First-principles data

glassy Ga–Si–Te (21 at.% Ga, 49 at.% Si and 30 at.% Te) was studied in r2SCAN with HSE06's shift (remark: a learned potential made the glass), where its index of refraction (n) for 1550 nm light equals 3.898.
glassy As–S (16 at.% As and 84 at.% S) was studied in r2SCAN with HSE06's shift (remark: a learned potential made the glass), where its index of refraction (n) for 1550 nm light equals 2.173.
Within r2SCAN with HSE06's shift, amorphous Ge37Sb31Se32 (remark: a learned potential made the glass) is found to have an index of refraction (n) for 1550 nm light of 4.624.
Within r2SCAN with HSE06's shift, glassy Ge–P–Se (21 at.% Ge, 9 at.% P and 70 at.% Se) (remark: a learned potential made the glass) is found to have an index of refraction (n) for 1550 nm light of 2.460.
glassy Ge–Sb–Te (25 at.% Ge, 43 at.% Sb and 32 at.% Te) was studied in r2SCAN with HSE06's shift (remark: a learned potential made the glass), where its index of refraction (n) for 1550 nm light equals 5.680.
amorphous Ge8As7Se78S7 was studied in r2SCAN with HSE06's shift (remark: a learned potential made the glass), where its index of refraction (n) for 1550 nm light equals 2.607.
Within r2SCAN with HSE06's shift, amorphous Ge23In18S59 (remark: a learned potential made the glass) is found to have an index of refraction (n) for 1550 nm light of 2.571.
Within r2SCAN with HSE06's shift, glassy germanium-selenium (25 at.% Ge and 75 at.% Se) (remark: a learned potential made the glass) is found to have an index of refraction (n) for 1550 nm light of 2.491.